According to PBEsol, Cu(i) in CuAl2 in I4/mcm (remark: the same calculation in r2SCAN missed its lab check on diffusion in compounds) has a migration barrier in the basal plane of 1.24 eV, an E_a for diffusion in the a–b plane, formation energy included, stoichiometric material at 300 °C of 2.46 eV, an E_m along c of 0.65 eV and an activation energy for diffusion along c (formation + migration), stoichiometric crystal at 300 °C of 1.86 eV.
At the PBEsol on r²SCAN geometries level, vacancy-assisted tin migration in NiAl in Pm-3m (replacing aluminum, with an aluminum-site vacancy as its partner) (remark: not checked against measurements; an upper bound; activation energies built on it missed their lab check) shows a 3D migration barrier of 2.23 eV and an E_saddle,max (solute hops) − E_min (solute–vacancy pair) of 1.69 eV.
At the HSE06 level, diffusion of the Zr(La)-V(La) complex in hexagonal La2O3 (path: the lowest for long-range travel within one plane, charge -2) (remark: not checked against measurements) shows a migration energy of 1.78 eV.
According to PBEsol, diffusion of the Si vacancy along the Σ11 (113)[1-10] symmetric tilt grain boundary in fluorite CoSi2 (remark: not checked against measurements) has a barrier height for diffusive migration along [1-10] of 1.31 eV, a barrier height for diffusive migration along [33-2] of 2.10 eV, an excess migration barrier over bulk for the easiest direction of -0.42 eV and a migration barrier in the easiest direction minus the bulk's, plus the segregation energy of -2.08 eV.
At the PBEsol level, Co on Si's site paired with one Si vacancy in CoSi in P213 (remark: the same calculation in r2SCAN missed its lab check on diffusion in compounds; uses lower magnetic states in which it wasn't relaxed) shows a migration energy of 1.11 eV and an activation energy for diffusion (formation + migration), stoichiometric crystal at 300 °C of 4.27 eV.
According to PBEsol on r²SCAN geometries, Al(i) diffusion in ZrN in Fm-3m (remark: not checked against measurements) has a 3D migration barrier of 2.19 eV and a formation energy of the highest transition state for Al migration, referenced to bulk Al of 10.33 eV.
At the PBEsol level, the Si vacancy on Si-terminated fluorite NiSi2(111) (most stable termination, unreconstructed) (remark: the same calculation in r2SCAN missed its lab check on pure metals' adatoms; this ideal face wouldn't be stable in equilibrium) shows a migration energy of 1.04 eV.
At the r2SCAN level, V(Al) in Al2Sc in Fd-3m (remark: this method missed its lab check on diffusion in compounds) shows a migration energy of 0.62 eV and an activation energy for diffusion (formation + migration), stoichiometric crystal at 300 °C of 2.23 eV.